{"formula": "As1 F6 K2 Rb1", "sg": "Fm-3m, #225", "xc": "GGA-PBEsol", "median optical excitation energy [eV]": 9.473}
{"formula": "Zr2FeIn3", "sg": "P63/mmc", "xc": "SOGGA11", "remark": "not the ground state; doubtful", "maximum spin magnetic moment on a single atom [μ_B]": 2.309}